DFT results

Formula	Symmetry	Case	Theory	Remark	Result	observed
Na₃InI₆	R3̄	-	r2SCAN	-	ρ_calc 4.121 g cm⁻³; average nearest-neighbor distance 3.019 Å; a-axis length 7.941 Å; lattice constant c 20.92 Å; average distance d_avg from I to the 4 nearest atoms 3.156 Å	-
VCrNi₈	P4/m	-	r2SCAN	-	ρ_calc 8.941 g cm⁻³; average nearest-neighbor distance 2.451 Å; a-axis length 5.554 Å; lattice constant c 3.446 Å; average distance d_avg from V to the 12 nearest atoms 2.476 Å; average distance d_avg from Cr to the 12 nearest atoms 2.456 Å	-
rhodium aluminide	P4₂/mmc	-	r2SCAN	-	ρ_calc 7.695 g cm⁻³; average nearest-neighbor distance 2.602 Å; a-axis length 5.515 Å; lattice constant c 3.686 Å; ⟨d⟩ from the Rh site to its 12 NNs 2.690 Å	RhAl (Pm-3m): density = 8.1 g/cm³ (X-ray)
ordered K₀.₅Na₀.₅RbSe	P4mm	-	HSE06	-	ρ_calc 2.912 g cm⁻³; average nearest-neighbor distance 3.079 Å; a-axis length 5.136 Å; lattice constant c 8.453 Å; ⟨d⟩ from the Rb site to its 4 NNs 3.367 Å	-
In₃Ir₂Ag	P4/mmm	-	r2SCAN	-	ρ_calc 12.94 g cm⁻³; average nearest-neighbor distance 2.841 Å; a-axis length 3.062 Å; lattice constant c 11.45 Å; ⟨d⟩ from the In site to its 14 NNs 3.071 Å	-
In5As4Sb	Imm2	-	r2SCAN	-	ρ_calc 5.554 g cm⁻³; average nearest-neighbor distance 2.662 Å; a-axis length 4.386 Å; lattice parameter b 21.93 Å; lattice constant c 6.190 Å; ⟨d⟩ from the In site to its 4 NNs 2.686 Å	-
Ni₃In₂Sb	P6/mmm	-	r2SCAN	-	ρ_calc 8.569 g cm⁻³; average nearest-neighbor distance 2.614 Å; a-axis length 5.184 Å; lattice constant c 4.391 Å; ⟨d⟩ from the Sb site to its 6 NNs 2.592 Å	-
Ba2Cu2HfSeS4	C2/m	-	r2SCAN	-	ρ_calc 5.675 g cm⁻³; average nearest-neighbor distance 2.513 Å; a-axis length 13.70 Å; lattice parameter b 3.960 Å; lattice constant c 9.419 Å; β (conventional cell) 115.5 deg	-
VRuAgAu	Pmmm	-	r2SCAN	doubtful	ρ_calc 12.25 g cm⁻³; average nearest-neighbor distance 2.691 Å; a-axis length 3.772 Å; lattice parameter b 3.839 Å; lattice constant c 4.278 Å; ⟨d⟩ from the Ag site to its 12 NNs 2.806 Å	-
rock-salt ZnS	Fm-3m	-	r²SCAN+rVV10	-	ρ_calc 5.046 g cm⁻³; average nearest-neighbor distance 2.521 Å; a-axis length 5.043 Å; ⟨d⟩ from the Zn site to its 6 NNs 2.521 Å	ZnS (phase not stated): density = 4.05 g/cm³
BaAuCd₃	I4mm	-	r2SCAN	-	ρ_calc 8.238 g cm⁻³; average nearest-neighbor distance 2.979 Å; a-axis length 4.665 Å; lattice constant c 12.44 Å; avg. 1NN shell distance (Cd site) 2.891 Å	-
PbGe₂S₂Se	Cmc2₁	-	HSE06	-	ρ_calc 5.069 g cm⁻³; average nearest-neighbor distance 2.524 Å; a-axis length 17.50 Å; lattice parameter b 6.189 Å; lattice constant c 5.995 Å; ⟨d⟩ from the Ge site to its 6 NNs 3.056 Å	-
TiPdIn	Cmcm	-	r2SCAN	-	ρ_calc 8.586 g cm⁻³; average nearest-neighbor distance 2.771 Å; a-axis length 4.286 Å; lattice parameter b 11.44 Å; lattice constant c 4.246 Å; ⟨d⟩ from the Ti site to its 13 NNs 2.989 Å	-
MgCd3Rh4Ge2	Cm	-	r2SCAN	-	ρ_calc 8.755 g cm⁻³; average nearest-neighbor distance 2.553 Å; a-axis length 9.032 Å; lattice parameter b 5.670 Å; lattice constant c 7.460 Å; β (conventional cell) 114.2 deg	-
MoGe2	P6222	-	r2SCAN	-	ρ_calc 8.881 g cm⁻³; average nearest-neighbor distance 2.647 Å; a-axis length 4.806 Å; lattice constant c 6.765 Å; average distance d_avg from Ge to the 10 nearest atoms 2.724 Å	MoGe2 (β, MoSi2 type, I4/mmm): density = 8.91 g/cm³ (X-ray)
silver tetraiodozincate	I4̄	-	r2SCAN	-	ρ_calc 5.211 g cm⁻³; average nearest-neighbor distance 2.693 Å; a-axis length 6.310 Å; lattice constant c 12.63 Å; ⟨d⟩ from the I site to its 3 NNs 2.777 Å	-
FeNi₂HgN	P4/mmm	-	r2SCAN	-	ρ_calc 11.03 g cm⁻³; average nearest-neighbor distance 2.089 Å; a-axis length 3.923 Å; lattice constant c 3.792 Å; ⟨d⟩ from the Hg site to its 12 NNs 2.743 Å	-
ordered CsSnBr₀.₂₅Cl₂.₇₅	Pm	-	r2SCAN	-	ρ_calc 3.722 g cm⁻³; average nearest-neighbor distance 2.849 Å; a-axis length 9.116 Å; lattice parameter b 4.320 Å; lattice constant c 16.72 Å; β (conventional cell) 90.31 deg	-
MgLaNi₂Ga₂	P3̄m1	-	r2SCAN	-	ρ_calc 6.454 g cm⁻³; average nearest-neighbor distance 2.604 Å; a-axis length 4.198 Å; lattice constant c 7.082 Å; ⟨d⟩ from the Ga site to its 4 NNs 2.465 Å	-
cubic manganese hexafluorozirconate	-	biaxially strained by -1% in the (001) plane	HSE06	-	ρ_calc 3.124 g cm⁻³; average nearest-neighbor distance 2.013 Å; shortest F nearest-neighbour distance 2.000 Å; maximum distance from F to its first-shell neighbors 2.134 Å; relative change in the (001) interplanar spacing 0.345 %	unstrained MnZrF6 (cubic, ordered ReO3 type, Fm-3m): density = 3.177 g/cm³ (X-ray density)
Cu₂InAuSn₂	P4̄m2	-	r2SCAN	-	ρ_calc 9.327 g cm⁻³; average nearest-neighbor distance 2.690 Å; average distance d_avg from In to the 4 nearest atoms 2.705 Å; average distance d_avg from Au to the 4 nearest atoms 2.683 Å	-
ordered MgS₀.₂Se₀.₈	I4/mmm	-	r2SCAN	-	ρ_calc 3.912 g cm⁻³; average nearest-neighbor distance 2.665 Å; a-axis length 3.835 Å; lattice constant c 27.09 Å; ⟨d⟩ from the Mg site to its 6 NNs 2.711 Å	-
Sn5C2Si3	R3m	-	PBEsol	-	ρ_calc 5.247 g cm⁻³; average nearest-neighbor distance 2.365 Å; a-axis length 3.677 Å; lattice constant c 56.91 Å; ⟨d⟩ from the C site to its 4 NNs 2.212 Å	-
Ag3P	Pmmn	-	r2SCAN	-	ρ_calc 8.657 g cm⁻³; average nearest-neighbor distance 2.797 Å; a-axis length 4.647 Å; lattice parameter b 5.705 Å; lattice constant c 5.130 Å; ⟨d⟩ from the P site to its 12 NNs 2.884 Å	-